DFT results

Calculations on SnCoCu6S8 [F-43m] with DFT (r2SCAN) yield a magnetisation of 0.063 T and a spin polarisation at Fermi level of 15 %.
With DFT (r2SCAN), we obtain for hexagonal close-packed Pd a magnetisation of 0.33 T and a spin polarisation at Fermi level of -82 %.
With r2SCAN+U, we obtain for Mn2YBaO6 [C2/m] a magnetisation of 0.70 T and a spin polarisation at Fermi level of 100 %.
Calculations on Ni2Ba2Sb2N [C2/m] with DFT (r2SCAN) yield a magnetisation of 0.025 T and a spin polarisation at Fermi level of 25 %.
With DFT (r2SCAN), we obtain for NbYGe [P4/nmm] a magnetisation of 0.13 T and a spin polarisation at Fermi level of 42 %.
Calculations on Np3PaRb4Te8 [R-3m] with r2SCAN+rVV10 yield a magnetisation of 0.27 T and a spin polarisation at Fermi level of 100 %.
With DFT (r2SCAN), we obtain for Al2NiGd [Cmcm] a magnetisation of 1.19 T and a spin polarisation at Fermi level of -40 %.
Calculations on ULi2CsCl6 [C2/c] with r2SCAN+U yield a magnetisation of 0.11 T.
With DFT (r2SCAN), we obtain for ordered Zr0.75Ti0.25Fe2 [R3m] a magnetisation of 0.94 T and a spin polarisation at Fermi level of 4 %.
Calculations on CaTiVP3O12 [Cc] with r2SCAN+U yield a magnetisation of 0.10 T.
Calculations on CrCoLa2O6 [P21/c] with r2SCAN+U yield a magnetisation of 0.30 T.
Calculations on Al2Cu4MnTi [P4/mmm] with DFT (r2SCAN) yield a magnetisation of 0.45 T and a spin polarisation at Fermi level of 27 %.
Calculations on URb2Br6 [P21/c] with r2SCAN+U yield a magnetisation of 0.067 T.
With DFT (r2SCAN), we obtain for Rh5Ni5Co2 [C2/m] a magnetisation of 1.02 T and a spin polarisation at Fermi level of -41 %.
With DFT (r2SCAN), we obtain for CuRhFe2 [P4/mmm] a magnetisation of 1.61 T and a spin polarisation at Fermi level of -48 %.
With r2SCAN+U+rVV10, we obtain for Mn3Br7Cl [P3m1] a magnetisation of 0.52 T and a spin polarisation at Fermi level of 100 %.